Simulation summary

BaTiO3 (barium titanate) (C2221, #20), substitutional lithium impurity at the titanium site (site 1 of 2), 1/6 substitution by SevenNet-0 (machine-learned potential) -> substitutional energy 8.62 eV
Cd5ZnS4Te2 (P3m1, #156) by GW (G₀W₀@r²SCAN) -> computed width of the largest electronic gap close to E_F 0.585 eV, computed HOMO-LUMO energy gap ΔE_HL 0.585 eV